Calculated properties

## Mn5Si3-type Y5Si3, -0.5% uniaxial deformation along [0001]
PET-OMAD-S (machine-learned potential) results
ΔE vs. the undeformed cell: 0.180 meV per atom
σ_uniaxial (tensile > 0): -0.472 GPa

## Ru4GeSi3 in R3, No. 146, +2.4% strain along the [0001] axis, no transverse cell relaxation
DFT (r2SCAN) results
ΔE vs. the undeformed cell: 8.724 meV per atom
σ_uniaxial (tensile > 0): 8.704 GPa

## CSi7 in Amm2, No. 38, -1.2% (100) biaxial strain
MEAM (force field) results
ΔE vs. the undeformed cell: 3.692 meV per atom
avg. in-plane stress (+ = tension): -2.815 GPa

## In5P2As3 in Imm2, No. 44, +0.75% (010) biaxial strain
PET-OMat-S (machine-learned potential) results
ΔE vs. the undeformed cell: 1.077 meV per atom
avg. in-plane stress (+ = tension): 0.794 GPa

## CaIrO3 in Cmcm, No. 63, under biaxial strain of +1.6% in the (001) plane, other dimensions fixed
SevenNet-l3i5 (machine-learned potential) results
ΔE vs. the undeformed cell: 6.534 meV per atom
avg. in-plane stress (+ = tension): 5.402 GPa

## InAl4P3As2 in R3m, +2.4% biaxial strain in the (0001) plane
PET-OMat-S (machine-learned potential) results
ΔE vs. the undeformed cell: 12.42 meV per atom
avg. in-plane stress (+ = tension): 3.491 GPa

## CaZnO2 in P-4m2, +0.75% biaxial strain in the (001) plane
rigid-ion Morse (force field) results
remark: doubtful: it relaxed to a cell whose proportions differ from the given one's by over 8%
ΔE vs. the undeformed cell: 1.309 meV per atom
avg. in-plane stress (+ = tension): 2.272 GPa

## Co3NiSi4 in R3, No. 146, +2% (11-20) biaxial strain
DFT (PBEsol) results
remark: doubtful
ΔE vs. the undeformed cell: 10.68 meV per atom

## GeSb2Te4 in R3m, No. 160, +3% (0001) biaxial strain
rev-vdW-DF2 results
ΔE vs. the undeformed cell: 11.07 meV per atom
avg. in-plane stress (+ = tension): 1.892 GPa

## rhombohedral BaTiO3, -2% uniaxial deformation along [0001]
rigid-ion Morse (force field) results
remark: doubtful
ΔE vs. the undeformed cell: 5.061 meV per atom
σ_uniaxial (tensile > 0): -6.349 GPa

## WS3 in Pm-3m, -1.2% biaxial strain in the (111) plane
rev-vdW-DF2 results
remark: doubtful
ΔE vs. the undeformed cell: 2.705 meV per atom

## K3NaS2O8 in P-3m1, No. 164, -1.2% (10-10) biaxial strain
PET-OMAD-S (machine-learned potential) results
ΔE vs. the undeformed cell: 0.936 meV per atom
avg. in-plane stress (+ = tension): -0.888 GPa

## SiSbAsO7 in P6_3, No. 173, +1.6% (11-20) biaxial strain
PET-MAD-S 1.6 (machine-learned potential) results
ΔE vs. the undeformed cell: 3.534 meV per atom
avg. in-plane stress (+ = tension): 2.581 GPa

## TiSiO4 in Cmmm, No. 65, under biaxial strain of -2.25% in the (010) plane, other dimensions fixed
DFT (PBEsol) results
ΔE vs. the undeformed cell: 24.85 meV per atom
avg. in-plane stress (+ = tension): -19.93 GPa

## zinc-blende GaAs in F-43m, -1.6% biaxial strain in the (001) plane
PET-OMat-S (machine-learned potential) results
ΔE vs. the undeformed cell: 4.132 meV per atom
avg. in-plane stress (+ = tension): -1.743 GPa

## GaAl6As5Sb2 in R3m, No. 160, -1.6% (0001) biaxial strain
PET-OMat-S (machine-learned potential) results
ΔE vs. the undeformed cell: 5.556 meV per atom
avg. in-plane stress (+ = tension): -2.215 GPa